First-principles data

H-terminated Ge(100)-(2×1) (one H per dimer atom), surface Ge atom (bonded to 3 Ge, and to Zr of the adsorbate; 0.3 Å above the adsorbate-free surface's top heavy atom) beside the adsorbed product of the step Ge-H* + ZrCp(NMe2)3 → Ge-Zr(C5H5)(NMe2)2* + HNMe2, surface coverage 0.78 nm⁻² by PBEsol ΔSCF on r2SCAN+rVV10 geometries (remark: its lab check passed, but had no case like this; a 3p hole stands in for the 3d one; the product may have lower forms) -> core-level Ge 3d5/2 binding energy (from the vacuum level of the adsorbate-free surface, calibrated to one measured line) 33.34 eV, core-level Ge 3d5/2 binding-energy shift (relative to the substrate's own line) -0.37 eV